First-principles data

Task: estimate the PBEsol result for CoSc₂As [Amm2, #38].
Answer: S-wave velocity of the polycrystalline material 3.201 km/s and elastic-constant Debye temperature T_D 414.4 K

Q: What does r2SCAN give for CuY₂Ge₆ [Amm2, #38] (-1% axial strain in the [010] direction)?
A: The electronic density of states near the Fermi level (within about 0.2 eV) is 0.206 states/eV per atom, the total energy per atom referenced to zero strain is 0.912 meV/atom and the uniaxial stress (tension positive) is -1.460 GPa.

Task: estimate the r2SCAN result for CuMg₇O₈ [P4/mmm, #123].
Answer: heat of formation -2.67 eV/atom

Task: estimate the HSE06 result for HfAu₂BaS₄ [I222, #23] (remark: doubtful: two programs disagree under PBEsol).
Answer: ⟨d_NN⟩ 2.456 angstrom

Q: What does r2SCAN give for Ti₂FeSi₂ [Immm, #71]?
A: The volume is 13.7 Å3/atom.

Task: estimate the rVV10 result for C₆H₆N₂O₂ [Pna2₁, #33] (at a pressure of 2 GPa) (remark: doubtful: two programs disagree under rVV10).
Answer: harmonic mean of the directional hole effective masses 4.679 mₑ

Q: What does MACE-MPA-0 (machine-learned potential) give for Pt4Cu3AgPb8 [P-3m1]?
A: The heat of formation is -0.08 eV/atom.

Task: estimate the r2SCAN result for RbPbRhF6 [F-43m] (at 4 GPa).
Answer: average electron effective mass 1.05 mₑ